{"compound": "ordered K₀.₆Li₀.₄NbO₃", "space_group": "P4/mbm, no. 127", "system": "+3% biaxial strain in the (110) plane", "method": "r2SCAN", "cell volume per atom [Å³/atom]": 13.3}